DFT results

We ran rev-vdW-DF2 on adsorbed SiH3Cl on the silicon-terminated (110) surface of Mo3Si already bearing 3.7 N(CH3)2 per square nanometer (surface cell area 1.35 nm²) (remark: an adsorbed state may be short-lived; the search may have missed a lower arrangement of the layer) and found that its net QTAIM charge on the adsorbate is -0.50 e, its Δφ on adsorption is 0.49 eV and its maximum harmonic vibrational wavenumber of the adsorbate is 2085 cm⁻¹.
We ran rev-vdW-DF2 on SiH3Cl adsorbed on Ru/Si-terminated CsCl-type RuSi(110) precovered with 6.2 CO per nm² (0.97 nm² cell) (remark: it may split as it lands) and found that its net QTAIM charge on the adsorbate is 0.03 e, its Δφ on adsorption is -0.12 eV and its maximum harmonic vibrational wavenumber of the adsorbate is 2164 cm⁻¹.